DFT results

Formula, Symmetry, Theory, Result
In5Sn2Bi4, P2/m, r2SCAN+rVV10, absorptive part of the interband relative permittivity at 3 eV 13; absorptive part of the interband relative permittivity at 5 eV 3.2
SrCa4Al5Sn, P-6m2, DFT-r2SCAN, absorptive part of the interband relative permittivity at 3 eV 12; absorptive part of the interband relative permittivity at 5 eV 4.7
Ba3Mg7Pt4, C2/m, DFT-r2SCAN, absorptive part of the interband relative permittivity at 3 eV 7.3; absorptive part of the interband relative permittivity at 5 eV 3.5
Ba2SrIn2, P-3m1, DFT-r2SCAN, absorptive part of the interband relative permittivity at 0.5 eV 62; absorptive part of the interband relative permittivity at 0.75 eV 29; absorptive part of the interband relative permittivity at 1 eV 23; absorptive part of the interband relative permittivity at 1.25 eV 22; absorptive part of the interband relative permittivity at 1.5 eV 23; absorptive part of the interband relative permittivity at 2 eV 13
SrRu2Ge2, Fddd, DFT-r2SCAN, absorptive part of the interband relative permittivity at 3 eV 10; absorptive part of the interband relative permittivity at 5 eV 6.7
Ti2NiB2, P4/mbm, DFT-r2SCAN, absorptive part of the interband relative permittivity at 0.5 eV 25; absorptive part of the interband relative permittivity at 0.75 eV 33; absorptive part of the interband relative permittivity at 1 eV 38; absorptive part of the interband relative permittivity at 1.25 eV 28; absorptive part of the interband relative permittivity at 1.5 eV 19; absorptive part of the interband relative permittivity at 2 eV 21
Ni3Ir2Ga3, Cmmm, DFT-r2SCAN, absorptive part of the interband relative permittivity at 3 eV 11; absorptive part of the interband relative permittivity at 5 eV 7.6
HfNbZn6, P4/mmm, DFT-r2SCAN, absorptive part of the interband relative permittivity at 3 eV 13; absorptive part of the interband relative permittivity at 5 eV 14